Calculated properties

Within DD-RSH-CAM, H replacing P in zincblende boron monophosphide in F-43m, no. 216 is found to have a nearest-neighbor H-B distance (charge state -1) of 1.19 Å and a H dopant offset from the lattice site at q = -1 of 0.84 Å.